{"compound": "initially bare diamond(100), with symmetric dimers (2×1), after adsorbing 15.8 F per nm²", "system": "1.01 nm² cell", "method": "r2SCAN+rVV10", "remark": "from a provisional projection; r2SCAN+rVV10's magnetism here may be an artefact", "mean F-C ICOHP (added F bonded to 1 C) [eV]": -13.04, "mean F-C bond order ICOBI (added F bonded to 1 C)": 0.92}